First-principles data

[r2SCAN meta-GGA] Ag31Pb2Cu16O4(PO4)15 (space group P1): holes' least distance to the next band, among the states near their edge = 0.03 eV, distance from the holes' edge to the other spin's = 0.00 eV
[r2SCAN meta-GGA] NaBiTi2O6 (space group I4mm): holes' least distance to the next band, among the states near their edge = 0.32 eV, hole mass in the lightest direction = 1.06 mₑ, distance from the holes' edge to the other spin's = 0.00 eV, holes' distance to the next band at their edge = 0.41 eV
[r2SCAN+rVV10] Mg5O4(OH)F (space group P-3m1): holes' least distance to the next band, among the states near their edge = 0.00 eV, hole mass in the lightest direction = 2.49 mₑ, distance from the holes' edge to the other spin's = 0.00 eV, holes' distance to the next band at their edge = 0.00 eV
[r2SCAN+rVV10] Mg10ZnO10(OH)F (space group R3m): holes' least distance to the next band, among the states near their edge = 0.00 eV, hole mass in the lightest direction = 2.07 mₑ, distance from the holes' edge to the other spin's = 0.00 eV, holes' distance to the next band at their edge = 0.00 eV
[a calculation of effective masses (r2SCAN on HSE06's structure, without spin-orbit coupling)] ordered LiGa0.8Al2.2O2N2 (space group Pmc2_1): holes' least distance to the next band, among the states near their edge = 0.03 eV, hole mass in the lightest direction = 0.44 mₑ, holes' distance to the next band at their edge = 0.09 eV
[r2SCAN+rVV10] CuNbO3 (space group C2/m): holes' least distance to the next band, among the states near their edge = 0.00 eV, hole mass in the lightest direction = 9.57 mₑ, hole mass in the heaviest direction = 29.72 mₑ, distance from the holes' edge to the other spin's = 0.00 eV, holes' distance to the next band at their edge = 0.32 eV
[r2SCAN+rVV10] NH4Rb4Mn2Cl9 (space group I-4m2): holes' least distance to the next band, among the states near their edge = 0.00 eV, hole mass in the lightest direction = 6.80 mₑ, distance from the holes' edge to the other spin's = 0.00 eV, holes' distance to the next band at their edge = 0.02 eV